DFT results

An O atom (bonded to 2 In and 1 Ga; 3.62 Å from the defect) at interstitial H (charge -1; as a hydroxyl; nearest metals Zn at 2.4 Å, Ga at 2.5 Å, In at 2.5 Å, In at 3.0 Å and Ga at 3.2 Å) in amorphous indium gallium zinc oxide with an atomic ratio of In:Ga:Zn = 2:2:1 was studied in LAK on r2SCAN geometries (remark: such values missed their lab check; a learned potential made the glass; it may ionize in a larger cell; metals trap two of the electrons, and in HSE06 such forms are almost never as stable as charge +1), where its quadrupole coupling C_Q of ¹⁷O equals 3.38 MHz. Within PBEsol, the β-Sn (213) twin GB (remark: not checked against measurements; a lower structure may exist; may depend on the cell's size) is found to have a work of separation of 0.82 J/m². Within DD-r2SCAN, the complex formed by a fluorine interstitial defect and a fluorine interstitial defect in 4H-SiC in P63mc (ground-state configuration in each charge state) (remark: not checked against measurements) is found to have a relaxation volume (charge 0) of 16.9 Å³, a slope of the formation energy with tensile biaxial strain in the (001) plane (charge 0) of -542 meV/%, a slope of the formation energy with tensile strain under uniaxial stress along [100] (charge 0, minimum over orientations) of -287 meV/% and a slope of the formation energy with tensile strain under uniaxial stress along [100] (charge 0, maximum over orientations) of -88 meV/%. Within r2SCAN+rVV10, Zr(MeCp)2Me(OMe) adsorbed on bare Cu(111) (associative (non-dissociative) adsorption at 0.67 nm⁻²) is found to have a deformation energy of the surface of 0.03 eV, a deformation energy of the adsorbate of 0.13 eV, an interaction energy of the deformed adsorbate and surface of -1.36 eV and a nonlocal dispersion term of the adsorption energy of -0.76 eV. the tetragonal polymorph of Hf0.5Zr0.5O2 (P42/nmc) with tin replacing 6.25% of the host cations (σ = 0, single SQS configuration, Hf15Zr15Sn2O64) was studied in LDA (remark: the same calculation in r2SCAN+rVV10 missed its lab check; functionals disagree widely), where its mean static permittivity (at fixed strain) equals 52.5, its lowest principal static permittivity (at fixed strain) equals 24.9, its middle principal static permittivity (at fixed strain) equals 64.8 and its highest principal static permittivity (at fixed strain) equals 67.7. Within HSE06, the complex formed by substitutional aluminum on the hafnium site and substitutional nitrogen on the oxygen site in baddeleyite-type HfO2 (charge -1, spin 1/2, on the O site with 3 Hf at a mean 2.08 Å, about C1 symmetry, nucleus: Hf with 6 O at 2.04 to 2.27 Å and 1 N at 2.20 Å, 2.2 Å from the atom with the most spin) (remark: this charge is never the stable one) is found to have a net spin on the atom (in its Voronoi cell) of -0.005 electrons, a net s spin on the atom (in its PAW sphere) of -0.001 electrons, a net p spin on the atom (in its PAW sphere) of -0.001 electrons and a net d spin on the atom (in its PAW sphere) of -0.008 electrons. Within rev-vdW-DF2, the reaction Al(N(CH3)2)3Cl* → Al(N(CH3)2)3* + Cl* on Al-terminated Al3Ti(110) (remark: this method missed its lab check) is found to have an activation barrier from the adsorbed reactant of 0.83 eV. An O atom (bonded to 1 In, 1 Ga and 2 Zn; 3.29 Å from the defect) at an O vacancy (charge 0; the missing O was bonded to 1 Ga and 2 Zn; nearest metals Ga at 1.4 Å, Zn at 1.6 Å, Zn at 2.4 Å, Zn at 3.2 Å and In at 3.5 Å) in low-density amorphous structure of InGaZnO4 at 5.24 grams per cubic centimetre was studied in LAK on r2SCAN geometries (remark: such values missed their lab check; a learned potential made the glass), where its quadrupole coupling C_Q of ¹⁷O equals 1.51 MHz. a shorted capacitor of wurtzite AlN (0001) between C-ended TiC(111) electrodes (8 cation planes thick, rock-salt TiC strained to fit the film, abrupt single-domain model) was studied in self-consistent HSE06 on r2SCAN+rVV10 geometries (remark: not checked against measurements; a hybrid is unreliable in the metal), where its out-of-plane electric field in the film (negative if it opposes the polarization) equals 16.7 MV/cm. Within PBEsol, Co at the Cu(111)/3C-SiC(111) coincidence interface with Si-terminated SiC (solute coverage 1 atom per 0.72 nm², 13:9 coincidence cell, 13.9° rotation, SiC strained -1.4% and -1.4%) (remark: the same calculation in r2SCAN missed its lab check; an idealized interface, with no sites tried inside the SiC; the conductor would break within itself first; includes a transfer of charge that parted faces wouldn't have) is found to have a Rice-Wang change in the work of separation per solute atom (negative if embrittling) (solute on the SiC fracture surface) of 0.12 eV. the second transition state in the aqueous cleavage of the Si-Si bond of Si(OH)3-SiH3 (a cluster model of silicon) by HF with H3O⁺ (3 further explicit waters, etchant at 1 mol/L, its parts already together, associative path; at this point: Si-Si breaks and 2 H transfers) was studied in B3LYP-D4/C-PCM, where its Si-Si distance (bond to the leaving group) equals 3.339 Å and its magnitude of the imaginary frequency equals 98 cm-1. The reaction MoF6 → MoF5* + F* at a full inhibitor layer of bis(dimethylamino)dimethylsilane (bound by SiMe2(NMe2)2 → SiC4H12N* + C2H6N*; 1.3 per nm²), less one molecule per cell, on bare W(110) surface (slab cell with a surface area of 1.48 nm²) was studied in r2SCAN+rVV10 (remark: not checked against measurements; from a constrained structure, not a true saddle), where its transition-state energy (relative to the separated reactants) equals -4.45 eV and its shift of the transition-state energy by the inhibitor (inhibited less uninhibited surface, each at its best site) equals -1.21 eV.